Computed values

theta-aluminium oxide, magnesium-hafnium pair (MgAl–HfAl), charge +1, spin 1/2, on the Al site with 6 O at a mean 1.93 Å and the Al site with 6 O at a mean 1.93 Å, about C1 symmetry, nucleus: O with 2 Al at 1.83 to 1.96 Å and 1 Mg at 2.08 Å, with the most spin
functional: r²SCAN on HSE06 geometries
remark: HSE06, which gave the structure, may spread the hole too far; in a test radical the isotropic part was over 25% off the all-electron value
isotropic ¹⁷O HFCC: -70.0 MHz
anisotropic ¹⁷O hyperfine coupling constant b (A∥ = a + 2b): -88.0 MHz

monoclinic hafnium dioxide (space group P2_1/c, #14), beryllium atom occupying a hafnium lattice site (BeHf), charge -1, spin 1/2, about C1 symmetry, nucleus: O with 3 Hf at 2.05 to 2.10 Å, 2.83 Å from the atom with the most spin
functional: PBEsol on HSE06 geometries
remark: this charge is never the stable one
isotropic ¹⁷O HFCC: -4.02 MHz
anisotropic ¹⁷O hyperfine coupling constant b (A∥ = a + 2b): -4.05 MHz
¹⁷O quadrupole coupling constant: 0.90 MHz
spin-up minus spin-down electron count in the atom's Voronoi cell: 0.023 electrons